Calculated properties

Within r2SCAN meta-GGA, Pt5MgTe (P4/mmm) is found to have a shear modulus of 64.7 GPa, a Young's modulus of 174 GPa, a Poisson ratio of 0.34, a density of 15.7 g/cm³, a hydrostatic bulk modulus of 182 GPa and a universal anisotropy index of 0.33.
Within r2SCAN meta-GGA, Zn4YSr (P6/mmm) is found to have a shear modulus of 28.4 GPa, a Young's modulus of 72.2 GPa, a Poisson ratio of 0.27, a density of 5.42 g/cm³, a hydrostatic bulk modulus of 51.2 GPa and a universal anisotropy index of 0.88.
RhGaCa2O5 (Cmc21) was studied in r2SCAN meta-GGA, where its shear modulus equals 58.3 GPa, its Young's modulus equals 150 GPa, its Poisson ratio equals 0.29, its density equals 5.24 g/cm³, its hydrostatic bulk modulus equals 101 GPa and its universal anisotropy index equals 1.3.
Within r2SCAN meta-GGA, GaRhNiLa (R3m) is found to have a shear modulus of 29.3 GPa, a Young's modulus of 79.1 GPa, a Poisson ratio of 0.35, a density of 8.01 g/cm³, a hydrostatic bulk modulus of 86.0 GPa and a universal anisotropy index of 1.0.
CaBe2Ge2-type Ni2PrAs2 was studied in r2SCAN meta-GGA, where its shear modulus equals 59.2 GPa, its Young's modulus equals 154 GPa, its Poisson ratio equals 0.30, its density equals 8.11 g/cm³, its hydrostatic bulk modulus equals 127 GPa and its universal anisotropy index equals 0.15.
Within r2SCAN+U, BaGd2NiO5 (Immm) is found to have a shear modulus of 70.4 GPa, a Young's modulus of 181 GPa, a Poisson ratio of 0.28, a density of 7.73 g/cm³, a hydrostatic bulk modulus of 139 GPa and a universal anisotropy index of 0.60.
Within r2SCAN meta-GGA, CoCaSrN2 (C2/m) is found to have a shear modulus of 25.9 GPa, a Young's modulus of 66.6 GPa, a Poisson ratio of 0.29, a density of 4.17 g/cm³, a hydrostatic bulk modulus of 35.2 GPa and a universal anisotropy index of 5.7.
CrRh (Pmma) was studied in r2SCAN meta-GGA, where its shear modulus equals 92.3 GPa, its Young's modulus equals 236 GPa, its Poisson ratio equals 0.28, its density equals 9.53 g/cm³, its hydrostatic bulk modulus equals 176 GPa and its universal anisotropy index equals 0.49.